Calculated properties

Q: What does r²SCAN+rVV10 give for the etch step (*N)2(*NH)SiF + HF(g) + NH3(g) → (*N)(*NH)SiF2 + *NH + NH3(g) (HF breaking the Si-N back bond (to *N), with NH3 as the proton's relay) on β-Si3N4(0001) with 6.0 F and 6.0 NH per nm² (1.50 nm² cell) (remark: one edge is a state of the slab's back)?
A: The highest occupied level of the slab relative to the vacuum level before reaction is -6.26 eV and the lowest unoccupied level of the slab relative to the vacuum level before reaction is -1.67 eV.

Task: estimate the BEEF-vdW on rev-vdW-DF2 geometries result for an ordered monolayer of the carboxylic acid C7H5F9O2 (R-COOH → RCOO* + H*, R = 1H,1H,2H,2H-perfluorohexyl, H* on a surface anion) on adsorbate-free monoclinic HfO2(-111) surface (3.44 molecules/nm², 3 per cell) (remark: not checked against measurements).
Answer: ΔE_rxn per molecule (vs uncoated surface + gas, negative if favourable) -2.33 eV

Task: estimate the PBEsol on HSE06 geometries result for Bi on Si's site next to a vacancy of Si in diamond cubic Si (Fd-3m) (charge 0, spin 1/2, about Cs symmetry, nucleus: Si with 4 Si at 2.36 Å, 3.83 Å from the atom with the most spin, mean of 2 alike) (remark: the ground state is unsure; may be spin-contaminated).
Answer: N↑ − N↓ in the atom's Voronoi cell 0.026 electrons

Task: estimate the r²SCAN result for an extra Ag atom in amorphous silicon oxycarbide with 9% C and no H (charge +1, Fermi level at mid-gap, mean over cells' lowest sites) (remark: not checked against measurements; the glass is a bond-switching model).
Answer: E_sol (ref. bulk Ag) 1.76 eV and E_sol vs. isolated Ag atom -1.11 eV

Task: estimate the r²SCAN with HSE06 band edges result for Ge replacing P (Ge_P) in ordered In0.5Al0.5P (No. 115) (at the chemical-potential limit giving the lowest formation energy, Δμ(Ge) = 0 eV, Δμ(P) = -0.76 eV (elemental references)) (remark: the defect may not keep this charge in a larger cell; not checked against measurements).
Answer: E_form at the VBM (q = +2) 1.69 eV

Task: estimate the r²SCAN result for ZnO (P63mc) with Ca on 1.39% of the Zn sites (5.9×10²⁰ cm⁻³) (periodic array of neutral dopants, at the undoped r2SCAN lattice, site symmetry 3m) (remark: not checked against measurements).
Answer: mean NN distance dNN of Ca 2.195 Å, min. NN distance of Ca 2.188 Å, longest bond length around Ca 2.217 Å, Ca offset from the regular lattice position 0.06 Å and mean undoped-host bond length at the substitution site 1.973 Å

Task: estimate the GGA-PBEsol result for a 2-atom Pt cluster on clean TiSi2(001) in the C54 structure (best structure found, including reacted configurations) (remark: the same calculation in r2SCAN+rVV10 missed its lab check; may include a change of the surface itself; it reacts with the surface, and a lower structure may well be missing; the program warned about an electronic state; the thin slab distorts; the surface is metastable, as it has a lower form).
Answer: average binding energy per atom of the supported cluster, free-atom reference (positive = bound) 7.25 eV

Task: estimate the r²SCAN with HSE06 band edges result for Si on O's site in beta-Ga2O3 (C2/m) (on the 4i site with 3 Ga neighbours at a mean 1.87 Å).
Answer: max. stable charge state q 6 e

Task: estimate the HSE06 on r²SCAN geometries result for an In atom (bonded to 6 O; 3.89 Å from the defect) at interstitial H (charge -1; as H on metal; nearest metals Zn at 1.6 Å, Zn at 1.8 Å, In at 2.6 Å, Ga at 3.1 Å and Ga at 3.4 Å) in amorphous multicomponent oxide with In, Ga and Zn cations in a mole ratio of 2:3:1 (remark: such values missed their lab check, which had only other elements; a learned potential made the glass; usually not the lowest form at this charge; includes a lasting rearrangement of the glass).
Answer: C_Q(¹¹⁵In) -96 MHz

Q: What does LAK on r²SCAN geometries give for zirconium-doped Zn2SnO4 (P4122) (Zr on 3.12% of Zn sites, 7.7 × 10²⁰ Zr atoms per cm³) (r2SCAN cell dimensions of the dopant-free crystal, periodic neutral dopants on 6-coordinate sites with O ligands, local point group 2, spin-orbit effects excluded) (remark: not checked against measurements; another form is close in energy, and other methods may prefer it)?
A: The doping shift ΔEv of the lowest-energy component of the split VB edge is -0.257 eV, the spectral weight (SW) of the lowest of the levels split from the top of the valence band is 9 %, the doping-induced shift of the second-lowest sublevel of the split valence band edge is 0.011 eV and the spectral weight of the second-lowest sublevel of the split valence band edge is 78 %.

Task: estimate the HSE result for a Hf–vacancy defect pair (Hf_In–v_In) in bixbyite indium sesquioxide (No. 206) (charge -1, spin 1/2, on the In site with 6 O at a mean 2.18 Å and the In site with 6 O at a mean 2.19 Å, about C1 symmetry, nucleus: O with 4 In at 2.14 to 2.27 Å, 2.67 Å from the atom with the most spin) (remark: this charge is never the stable one).
Answer: site-projected net spin of p character (PAW sphere) 0.036 electrons

Q: What does r²SCAN ΔSCF on r²SCAN+rVV10 geometries give for a C atom (bonded to 3 H and C; one of 2 alike) of intact adsorbed ZnEt2 on clean monoclinic ZrO2(-111) slab (coverage 0.75 × 10¹⁴ cm⁻²) (remark: not checked against measurements)?
A: The core-level C 1s binding-energy shift relative to C bonded to 3 H and C in gaseous ZnEt2 is -0.68 eV, the initial-state part of the C 1s shift (relative to C bonded to 3 H and C in gaseous ZnEt2) is 0.72 eV and the ΔBE_fs of C 1s referenced to C bonded to 3 H and C in gaseous ZnEt2 is -1.40 eV.

Q: What does harmonic transition-state theory on optB88-vdW//rev-vdW-DF2 give for the elementary step Al(CH3)2Cl* → Al(CH3)Cl* + CH3* over the Al termination of Al3Ta(110) in the presence of preadsorbed bromine (7.2 atoms/nm²) (slab area 1.4 × 10⁻¹⁴ cm² per cell) (remark: the same calculation in rev-vdW-DF2 missed its lab check on clean surfaces' barriers; the surface itself rearranges; the layer rearranges into a lower form than its reference; the barrier may be far too high, as the path may not begin at the reactant's lowest pose; counts from the reactant's rearranged layer; the top may be too high, as its layer is in a higher form than the reactant's; may include a further rebuilding of the surface; may be too fast, as any rise to the separated fragments isn't counted)?
A: The log10 kf(200 °C) in s⁻¹ is -2.0, the log10 kf(300 °C) in s⁻¹ is 0.5 and the log10 kf(400 °C) in s⁻¹ is 2.2.

Q: What does ωB97M-V/SMD//B3LYP-D4 with 12 explicit outer waters give for the reaction [TeO(C2O4)(OH)3]⁻(aq) + C2H2O4(aq) ⇌ [TeO(C2HO4)2(OH)3]⁻(aq) (ligand, in any protonation state: oxalate) (remark: not checked against measurements, and ωB97M-V/SMD's mean absolute error on binding constants is 2.5 log units)?
A: The log K value for the reaction at 25 °C is -6.0 and the standard free energy of reaction (ΔG°_r, 25 °C) is 34.4 kJ/mol.

Q: What does r²SCAN give for B migration by the interstitial mechanism in TiAlN2 (I41/amd) (on the way B takes a site of N and pushes that atom out, at the highest saddle for diffusion within the (001) plane, B next to 1 N)?
A: The minimum B-N distance is 1.36 Å, the separation of the boron atom from the closest ideal B-neighboring nitrogen lattice site is 0.93 Å and the B jump distance is 0.98 Å.

Task: estimate the ωB97M-V//r²SCAN+rVV10 result for the ligand transfer F* + Al(C2H5)3 → C2H5* + AlF(C2H5)2, which hands C2H5 to a top Al atom (originally bonded to 2 O and 2 F) on fluorinated (0001)-oriented alpha-phase Al2O3, fluorine areal density 10.2×10¹⁴ cm⁻² (periodic surface cell, 1.37 nm² in area) (remark: r2SCAN+rVV10 missed its lab check on barriers; a higher saddle may lie on the way; a more strongly bound state lies off this path; the starting site has a lower form).
Answer: effective activation energy Ea,eff (largest uphill climb from any state to a later one, desorption included) 1.23 eV

Task: estimate the HSE result for Sc on Ga's site next to Zn on Ga's site in wurtzite GaN (P63mc) (charge 0, spin 1/2, about Cs symmetry, nucleus: Ga with 4 N at 1.91 to 1.95 Å, 3.82 Å from the atom with the most spin, mean of 2 alike).
Answer: ⁶⁹Ga quadrupole coupling constant -6.57 MHz, η_EFG 0.15, N↑ − N↓ in the atom's Voronoi cell -0.002 electrons, s-projected spin magnetization within the atom's PAW sphere -0.001 electrons, site-projected net spin of p character (PAW sphere) -0.002 electrons and Nd↑ − Nd↓ in the atom's PAW sphere 0.002 electrons

Q: What does HSE06 on r²SCAN geometries give for an O atom (bonded to 2 In and 1 Zn; 2.63 Å from the defect) at an O vacancy holding one H (charge +1; as H on metal; the missing O was bonded to 3 In and 1 Zn; nearest metals In at 2.1 Å, Zn at 2.4 Å, In at 2.6 Å, In at 2.7 Å and In at 3.0 Å) in amorphous ternary oxide containing indium and zinc in a mole ratio of 2 to 1 (remark: such values missed their lab check; a learned potential made the glass; includes a lasting rearrangement of the glass)?
A: The C_Q(¹⁷O) is -2.72 MHz.

Task: estimate the r²SCAN result for polar orthorhombic (Pca21) HfO2 with Al on 3.12% of the cation sites and P on 3.12% of the cation sites (stress-free, one quasi-random Hf30AlPO64 cell, single domain, axis 1 the long one and 3 along the polarization as counted from fluorite) (remark: not checked against measurements; a more distorted form of the stress-free polar phase is lower).
Answer: piezoelectric coefficient e33 -1.49 C/m², piezoelectric coefficient e31 -2.65 C/m², piezoelectric coefficient e32 -1.79 C/m², piezoelectric coefficient e15 -0.40 C/m² and piezoelectric coefficient e24 0.69 C/m²

Task: estimate the ωB97X-D3(BJ) result for the pre-reactive complex for gas-phase ligand exchange between ScHBr2 and AlH3 to form ScH2Br and AlH2Br (S = 0).
Answer: S − S(separated reactants) at 298 K and 1 bar -150.2 J/(mol K), Sc–Al distance for the extra bond between the two reactants 2.82 Å, Mayer bond order (MBO) of the additional Sc–Al bond linking the reactants 0.40, H–Al distance for the extra bond between the two reactants 1.72 Å, Mayer bond order (MBO) of the additional H–Al bond linking the reactants 0.49 and Hirshfeld charge of the first reactant fragment 0.04 e

Task: estimate the rev-vdW-DF2 result for an ordered monolayer of the carboxylic acid C19H38O2 (R-COOH → RCOO* + H*, R = octadecyl, H* on a surface anion) on clean h-La2O3(0001) surface (4.99 molecules/nm², 2 per cell) (remark: this kind of calculation missed its lab check; includes a rearrangement of the surface).
Answer: monolayer thickness d between the uppermost atoms of the uncoated substrate and of the molecules, neglecting H 19.6 Å

Q: What does r²SCAN+rVV10//rev-vdW-DF2 give for the reaction Ir(cod)(Cp)* → Ir(Cp)* + cod* on Ir(211) precovered with 7.7 CO per nm² (1.82 nm² cell, cod: 1,5-cyclooctadiene) (remark: the same calculation in rev-vdW-DF2 missed its lab check on clean surfaces' barriers; the barrier may be too high, as the path starts above the reactants' lowest state; no saddle was found on the path)?
A: The activation energy along the proposed path, from the adsorbed reactant is 5.97 eV and the maximum energy along the proposed reaction path, relative to the gas-phase reactant is 3.90 eV.

Q: What does r²SCAN+rVV10 give for one H2O molecule in non-crystalline Na2Si2O5 (static, min.-energy site, 1 cell, d(center–nearest atom) = 0.79 Å in pristine glass, min. contact d(H···O) = 1.51 Å) (remark: a learned potential made the glass; bonds of the glass change; for the intact gas, which may also react with the glass)?
A: The guest harm. vib. freq. (7th highest, glass fixed) is 310 1/cm, the guest harm. vib. freq. (8th highest, glass fixed) is 210 1/cm and the guest harm. vib. freq. (9th highest, glass fixed) is 180 1/cm.

Q: What does HSE give for Se replacing P (Se_P) in zinc-blende gallium(III) phosphide (charge-state-specific ground-state geometry) (remark: not checked against measurements)?
A: The one third of the trace of the isotropic elastic dipole tensor, Tr(P)/3, in the +1 charge state with the Fermi energy at the valence-band edge (positive if the defect expands the lattice) is 4.2 eV.